Within HSE06, the P_Se defect (next to 4 Mo) in Chevrel-phase NaMo6Se8 (substitution level 1/16) (remark: doubtful: it includes the strain energy of another functional's geometry) is found to have an energy of substitution of 0.69 eV.

strontium tin telluride (SrSn2Te3) (P-3m1) was studied in M06-HF, where its calculated largest gap near EF equals 4.919 eV and its calculated gap between the highest occupied and lowest unoccupied levels equals 4.919 eV.

V substituting for Sb in famatinite Cu3SbS4 (I-42m) (1 in 4) was studied in r2SCAN, where its lattice constant a equals 5.339 angstrom, its length of lattice vector c equals 10.61 angstrom, its mean distance between the dopant and its 4 nearest neighbours equals 2.209 angstrom and its ΔV/V (per-atom volumes) equals -2.347 %.

The neutral Ce_Rh defect (next to 3 Ce and 6 Pb) in intermetallic CeRhPb (P-62m) (calculated in a cell of 27 atoms) was studied in PBEsol, where its average nearest-neighbor outward relaxation at the defect site equals 0.100 angstrom and its largest displacement of a host atom equals 0.392 angstrom.

The (100) face of calcium cobalt silicide (CaCoSi) (P4/nmm) (t_film = 9.7 Å) was studied in r2SCAN, where its calculated Eg equals 0.00 eV.

The (110) face of intermetallic Ca2PtAu (P4/mmm) (t_film = 7.4 Å) was studied in optB88-vdW (remark: doubtful: it includes the strain energy of another functional's geometry), where its specific surface energy equals 0.89 J m⁻².

Within r2SCAN, a neutral In-on-As antisite (site 1 of 4) in InGa5P2As4 (Cm) (36-atom cell, from the pure elements) (remark: doubtful) is found to have a formation enthalpy of 2.44 eV.

Within optPBE-vdW, B substituting for Zn in PbZn3S4 (P-43m) (1 in 12) (remark: doubtful: it includes the strain energy of another functional's geometry) is found to have an energy of substitution of 2.87 eV.